We ran DFT-r2SCAN on Hf2Zn (I4/mmm, #139) and found that its width of the spectral range with hyperbolic behavior is 0.00 eV, its chroma in the L*a*b* color space is 3, its lightness L* is 77, its a* (+ red, − green) is 0.00, its CIELAB b* is -3 and its minimum principal-axis plasma energy ħω_p,min is 3.30 eV.